First-principles data

YInSe₃ in R3m; LDA; formation enthalpy -1.2 eV/atom
Ni₂In in P3̄m1; PET-OMat-S (machine-learned potential); formation enthalpy 0.0 eV/atom
Ga₅AlN₂As₄ in P3m1; HSE06 (remark: doubtful: it includes the strain energy of another functional's geometry); formation enthalpy -0.2 eV/atom
IrPt2AgO6 in R3; vdW-DF-cx (remark: doubtful: it includes the strain energy of another functional's geometry); formation enthalpy -0.5 eV/atom
Na₂MnSnTe₄ in P4̄; PET-OMat-S+D3(BJ) (machine-learned potential) (remark: doubtful: it relaxed to a cell whose proportions differ from the given one's by over 8%); formation enthalpy -0.4 eV/atom
Cu₂ZnTiTe₄ in Aem2; vdW-DF2 (remark: doubtful: it includes the strain energy of another functional's geometry); formation enthalpy -0.3 eV/atom
ordered InP₀.₂₅Sb₀.₇₅ in I222; MS-B86bl (remark: doubtful: it includes the strain energy of another functional's geometry); formation enthalpy 0.1 eV/atom
Ba₄ZnAg₂Al in Cm; optPBE-vdW (remark: doubtful: it includes the strain energy of another functional's geometry); formation enthalpy -0.3 eV/atom
Ga₃PAsSb in P3m1, P3m1 configuration, 8% heteroatomic pairs; r2SCAN-L (remark: doubtful: it includes the strain energy of another functional's geometry); formation enthalpy -0.3 eV/atom
La₂Pt₄InCd₃ in P4̄m2; PET-MAD-S 1.6 (machine-learned potential); formation enthalpy -0.7 eV/atom
ordered Mg₀.₂₅Cd₀.₇₅O in Cmmm, Imma ordering; PBEsol; formation enthalpy -1.4 eV/atom
Ba3P2O2Se6 in P-3m1; PBEsol; formation enthalpy -1.5 eV/atom